{"compound": "Al2 C1 S1", "space_group": "I-42d", "method": "r²SCAN+rVV10", "crystallographic density D_x [g/cc]": 2.69, "energy above the convex hull of competing phases [meV atom⁻¹]": -22, "crystal binding energy relative to isolated atoms [eV atom⁻¹]": 5.30}